Simulation summary

[r2SCAN meta-GGA] Ag₂InS₃ (Cc, No. 9): ρ × λ (worst axis) = 43.3 ×10⁻¹⁶ Ω m²
[r2SCAN meta-GGA] BaPd₄Ge₄ (I4/m, No. 87): ρ × λ (worst axis) = 32.4 ×10⁻¹⁶ Ω m²
[r2SCAN meta-GGA] Pd₃Sn₂Te₂ (P2₁/c, No. 14): ρ × λ (worst axis) = 37.6 ×10⁻¹⁶ Ω m²
[r2SCAN meta-GGA] Ti₅Ge₂Bi (I4/mcm, No. 140): ρ × λ (worst axis) = 19.6 ×10⁻¹⁶ Ω m²
[r2SCAN meta-GGA] LaMg₃Ir₂ (C2/m, No. 12): ρ × λ (worst axis) = 41.9 ×10⁻¹⁶ Ω m²
[r2SCAN meta-GGA] V₃Se₄ (C2/m, No. 12): ρ × λ (worst axis) = 556 ×10⁻¹⁶ Ω m²
[r2SCAN meta-GGA] ZrIn₂ (Pnma, No. 62): ρ × λ (worst axis) = 27.9 ×10⁻¹⁶ Ω m²
[r2SCAN meta-GGA] Pt₈Sn (I4/mmm, No. 139): ρ × λ (worst axis) = 7.95 ×10⁻¹⁶ Ω m²